Calculated properties

formula	symmetry	theory	result
MgLi2F4	C2/m	rev-vdW-DF2	E_compound − E_competing phases 23 meV per atom
CuSiPS	Pmn2_1	r²SCAN	E_compound − E_competing phases 20 meV per atom; cohesive energy per atom 4.14 eV atom⁻¹